Simulation summary

Li2MnSiO4 (lithium manganese silicate) [#7] by r2SCAN+U => effective mass of electrons along the crystallographic b axis 0.50 m₀, electron m* at 19° relative to the a axis 0.52 m₀, effective electron mass at 19° to the ab-plane normal 0.54 m₀
Ag2 Ga1 S4 Y1 [#1] by r²SCAN => electron effective mass along an axis tilted 14 degrees from [101] 0.31 m₀, electron effective mass along an axis tilted 18 degrees from [11−1] 0.33 m₀, electron effective mass along an axis tilted 25 degrees from [011] 0.37 m₀
Bi4 O11 V2 [#2] by r²SCAN => me* (16° from a*) 1.1 m₀, electron effective mass along an axis tilted 9 degrees from [01−1] 1.4 m₀, electron effective mass along an axis tilted 20 degrees from [111] 1.5 m₀
laurionite-type barium hydroxide iodide by r2SCAN+rVV10 => effective mass of electrons along the crystallographic b axis 0.34 m₀, electron mass parallel to the c-axis 0.88 m₀, electron effective mass along [100] 1.1 m₀
Hf1 P2 S7 [#70] by r2SCAN+rVV10 => electron mass parallel to the c-axis 0.90 m₀, effective mass of electrons along the crystallographic b axis 2.9 m₀, electron effective mass along [100] 3.8 m₀
C8H10Cu2I3NO2 [P-1] by r2SCAN+rVV10 => me* at 16° from b 2.5 m₀, me* (19° from a*) 14 m₀, effective electron mass at 7° to the ab-plane normal 44 m₀
Co1 Cr1 O6 Sb1 [#102] by r2SCAN+U => effective mass of conduction electrons within the a–b plane 5.9 m₀
Ba2 Te3 [#2] by r2SCAN+rVV10 => electron effective mass along an axis tilted 4 degrees from [11−1] 0.10 m₀, electron effective mass along an axis tilted 11 degrees from [111] 2.5 m₀, electron effective mass along an axis tilted 12 degrees from [1−10] 5.2 m₀
F1 K5 O16 Pr4 Si4 [#82] by r²SCAN => effective mass of conduction electrons within the a–b plane 1.2 m₀, electron mass parallel to the c-axis 0.79 m₀
Rh3InSnS2 [R-3m] by r²SCAN => effective mass of conduction electrons within the a–b plane 1.2 m₀, electron mass parallel to the c-axis 0.97 m₀
As4 Ca1 In2 Sr2 [#12] by r2SCAN+rVV10 => effective mass of electrons along the crystallographic b axis 0.13 m₀, effective electron mass at 15° to the ab-plane normal 0.36 m₀, electron m* at 15° relative to the a axis 2.7 m₀
Li8PdO6 [R-3] by r²SCAN => effective mass of conduction electrons within the a–b plane 4.2 m₀, electron mass parallel to the c-axis 3.6 m₀